Relaxed structures from a DFT study of the aqueous cleavage of the Si-N bond of Si(OH)3-NHSi(OH)3 (a cluster model of silicon nitride) by H3PO4; 3 further explicit waters

They can include metastable forms and fragments. Learned potentials proposed many of the starting structures.

An intermediate (16 H, 1 N, 13 O, 1 P and 2 Si atoms, singlet), relaxed in B3LYP-D4 in a continuum of water:
33
pbc="F F F"
O -1.223 2.263 1.348
Si -2.283 1.746 0.241
O -1.974 2.097 -1.3
O -3.736 2.337 0.683
N -2.322 -0.048 0.443
Si -0.637 -1.064 0.675
O -1.564 -2.427 0.59
O 0.885 -2.078 0.909
O -0.258 -0.282 2.071
O 1.643 -0.781 -2.538
P 0.994 0.343 -1.581
O 0.297 1.382 -2.409
O 2.09 0.797 -0.66
O -0.125 -0.436 -0.777
O 1.245 2.91 0.85
O 3.002 -0.681 1.379
O 1.737 -3.308 -1.212
H -0.284 2.559 1.117
H -1.115 1.834 -1.752
H -4.519 2.153 0.141
H -2.925 -0.287 1.241
H -1.117 -3.272 0.745
H 1.179 -2.632 0.11
H -0.632 0.614 2.179
H 1.137 -0.937 -3.354
H -2.798 -0.469 -0.365
H 2.77 -0.052 0.647
H 1.611 2.176 0.294
H 1.354 3.713 0.317
H 1.713 -1.561 1.205
H 2.982 -0.155 2.193
H 1.107 -3.922 -1.622
H 1.766 -2.531 -1.809
